Calculations on an O atom (bonded to 1 In and 2 Ga; 3.18 Å from the defect) at an O vacancy (charge 0; the missing O was bonded to 2 Ga and 1 Zn; nearest metals Zn at 1.4 Å, Ga at 1.7 Å, Ga at 2.8 Å, Ga at 3.6 Å and In at 3.7 Å) in low-density amorphous InGaZnO4 (5.24 g/cm³) with LAK on r2SCAN geometries (remark: such values missed their lab check; a learned potential made the glass) yield a ¹⁷O quadrupolar coupling constant C_Q of 4.35 MHz.